DFT results

We ran r²SCAN on CaS2 [#15] (remark: doubtful) and found that its direction-averaged hole mass m_h (harmonic mean) is 1.146 m_e. When WMo3SSe7 [#156] is calculated with HSE06 (remark: doubtful: it includes the strain energy of another functional's geometry), the formation energy is -0.70 eV per atom. We ran rMS-RPBEl on V2IrNi2Si4 [P3m1] (+2% uniaxial strain along [0001]) and found that its net magnetic moment μ is 0.19 μ_B/atom. We ran r²SCAN on Y4AsSb2Se [#10] and found that its formation energy is -1.69 eV per atom. We ran r²SCAN+D3(BJ) on C8H7BrO2 [#2] ((001) biaxial strain, ε = +1%) and found that its maximum first-shell bond length around carbon is 1.466 Å and its perpendicular strain ε_⊥ along the (001) normal is -0.909 %. We ran GGA-PBEsol on RbAsBr4 [C2] and found that its wavenumber of the lowest-lying optical phonon at the Brillouin zone centre (negative if imaginary) is 30.96 cm⁻¹. When IrNi5 [C2/m] is calculated with r²SCAN (remark: doubtful), the volume per atom is 11.3 Å^3/atom. When C14H14N4O4 [#2] (at p = 1 GPa) is calculated with r²SCAN+D3(BJ), the calculated direct band gap is 1.921 eV. When TiTe3 [P21/m] (-1.5% uniaxial strain along [100]) is calculated with optB88-vdW, the electronic DOS in a window of about ±0.2 eV centered on the Fermi energy is 0.345 states/eV per atom. We ran HSE06 on PuSn [#225] (remark: not the ground state) and found that its electronic DOS in a window of about ±0.2 eV centered on the Fermi energy is 1.963 states/eV per atom, its DOS spin polarization near E_F is 9.40 % and its maximum local spin moment is 5.315 μ_B. When Ti6GaSi [#187] is calculated with WC, the electronic DOS in a window of about ±0.2 eV centered on the Fermi energy is 0.760 states/eV per atom. When γ′-TiCo3 (+3% equibiaxial strain in (110), other strain components zero) is calculated with LDA, the net magnetic moment μ is 0.09 μ_B/atom. We ran WC on ScAgZn6 [#123] and found that its electronic DOS in a window of about ±0.2 eV centered on the Fermi energy is 0.293 states/eV per atom. We ran GGA-PBEsol on cubic Ba2BiTaO6 (at p = 5 GPa) and found that its direction-averaged hole mass m_h (harmonic mean) is 0.346 m_e. When Nb2Ru [#139] is calculated with GGA-PBEsol, the formation energy is -0.17 eV per atom. When Hf2SnSiO8 [#35] is calculated with MACE-MPA-0 (machine-learned potential), the wavenumber of the lowest-lying optical phonon at the Brillouin zone centre (negative if imaginary) is 99.77 cm⁻¹. When PbGe2Se3 [P21/m] is calculated with PET-OMat-S (machine-learned potential), the formation energy is -0.27 eV per atom. We ran HSE06+D3 on C4H16B5NO11 [#1] (+1.5% equibiaxial strain in (001), other strain components zero) and found that its effective mass of electrons is 0.73 m_e. When rhombohedral perovskite LaCoO3 ((0001) biaxial strain, ε = +1%) is calculated with LDA, the electronic DOS in a window of about ±0.2 eV centered on the Fermi energy is 0.657 states/eV per atom. We ran HSE06 on Ba4Pd4Li3CuZn4 [#160] and found that its formation energy is -0.46 eV per atom. We ran revTPSS on Ca2InSbO6 [#146] (remark: doubtful: it includes the strain energy of another functional's geometry) and found that its formation energy is -2.23 eV per atom. When YTeF [#194] is calculated with MS-PBEl, the calculated direct band gap is 1.286 eV. We ran r²SCAN on K2MnCl4Br2 [#139] (+2.4% [001] uniaxial strain, lateral dimensions fixed) and found that its maximum local spin moment is 3.080 μ_B. We ran TPSS on SnPb3 [Pmmn] and found that its electronic DOS in a window of about ±0.2 eV centered on the Fermi energy is 0.238 states/eV per atom.